Computed values

According to PBEsol, PdPtNi2 intermetallic [Cmmm] has a total magnetic moment per atom of 0.5 μB/atom.
At the PBE level, CoCu intermetallic [P3m1] (-1% isotropic strain within the (0001) plane) shows a total magnetic moment per atom of 0.8 μB/atom.
According to PBE, Y4CoPt6Ga6 intermetallic [Im-3m] has a total magnetic moment per atom of 0.0 μB/atom.
According to PBE, Mn2PtNi5 intermetallic [Pmmm] (uniaxial ε_[100] = +2%, ε⊥ = 0) has a total magnetic moment per atom of 1.2 μB/atom.
According to vdW-DF-cx, Nb4VCr2N7 [C2/m] (remark: doubtful) has a total magnetic moment per atom of 0.2 μB/atom.
At the PBE+U level, GdRuSn intermetallic [Pnma] shows a total magnetic moment per atom of 2.4 μB/atom.
At the PBE level, Sr2RhO2S2 [Imm2] (+1% isotropic strain within the (001) plane) shows a total magnetic moment per atom of 0.1 μB/atom.
Measurements on unstrained FeSi (phase not stated) find a saturation moment per atom of 0.1 μB (5 K, disordered alloy, per Fe atom, magnetisation measurements). At the optB86b-vdW level, iron monosilicide [P213] (using the RuSi cell parameters) shows a total magnetic moment per atom of 0.5 μB/atom.
At the LDA level, magnesium manganese telluride (MgMnTe2) [P3m1] shows a total magnetic moment per atom of 1.2 μB/atom.
According to PBEsol, gamma-cobalt orthosilicate has a total magnetic moment per atom of 0.9 μB/atom.
According to PBE, calcium copper vanadium oxide (CaCuV4O12) [P-1] (+0.75% isotropic strain within the (001) plane) has a total magnetic moment per atom of 0.1 μB/atom.
According to PBE, Sr4V3O10 [I4/mmm] (-1% biaxial strain in the (001) plane) has a total magnetic moment per atom of 0.0 μB/atom.
At the PBE+U level, copper cobalt chromium oxide (Cu2CoCrO4) [C2/m] shows a total magnetic moment per atom of 0.6 μB/atom.
According to revPBE, VNi2Pb intermetallic [Fm-3m] has a total magnetic moment per atom of 0.5 μB/atom.
At the PBEsol level, Mn2Ir3Cu3 intermetallic [P-4m2] (P = 15 GPa) shows a total magnetic moment per atom of 0.8 μB/atom.
According to PBE, CuFeC2O6 [R-3] ((0001)-plane biaxial strain: -2.25%, cell clamped out of plane) has a total magnetic moment per atom of 0.5 μB/atom.